{"compound": "Zr3GeO8(001) (I-42m) on CdS(11-20) (P63mc)", "method": "r²SCAN+rVV10 with HSE06 band edges", "valence band discontinuity ΔEv (positive if higher in Zr3GeO8) [eV]": -1.86, "conduction band discontinuity ΔEc (positive if higher in Zr3GeO8) [eV]": 1.66}
{"compound": "Cu2ZnGeSe4(001) (I-42m) on C(100) (Fd-3m)", "method": "r²SCAN+rVV10 with HSE06 band edges", "valence band discontinuity ΔEv (positive if higher in Cu2ZnGeSe4) [eV]": 0.83, "conduction band discontinuity ΔEc (positive if higher in Cu2ZnGeSe4) [eV]": -3.71}